Compound, Space group, Case, Theory, Remark, Electron band mass [m_e]
CsO2Cl, Cmcm, +3% biaxial strain in the (100) plane, hybrid DFT (HSE06), doubtful, 0.93
ordered Mg0.8Cd0.2S0.8Te0.2, #87, -, DFT (LDA), -, 0.31
Cd4SnSe5, I-4, on the lattice of Cd4ZnSe5, hybrid DFT (HSE06), -, 0.50
Ga2Al2BP5, R3m, -, DFT (r2SCAN), -, 0.22
C4H4N6S2, C2/c, at 8 GPa, r2SCAN+rVV10, doubtful, 2.72
Ba2InGaO5, Cm, -0.5% biaxial strain in the (001) plane, DFT (LDA), -, 0.31
CaSn2Te3, #164, "under biaxial strain of +2% in the (0001) plane, other dimensions fixed", DFT (r2SCAN), -, 0.19
C3H12GaN, #160, at a pressure of 6 GPa, r2SCAN+D4, doubtful, 1.59
C18H15NO2, P21, -, HSE06+D3, -, 2.45
Sr2TeSeV4O16, #12, at a pressure of 6 GPa, DFT (PBEsol), -, 1.26
Ca4As2HBr, #166, -, DFT (PBEsol), -, 0.62
AgGaS2, #156, [11-20] axis strained uniaxially by -3%, DFT (LDA), "doubtful: the cells may differ in a second way, such as a distortion that only some of them made, so their differences needn't come from the stated change", 0.37